Simulation summary

SrAg2Te2 [P-3m1] / WC / heat of formation -0.65 eV/atom